Formula; System; Theory; Remark; Stable charge state throughout the Si band gap [e]
O_i close to the Si(001)–Si₄O₅N₂ boundary; 5.4 Å into the Si from interface 1, bonded to 2 Si at charge 0; r2SCAN; "one site in one model; shallow levels aren't counted"; 0.00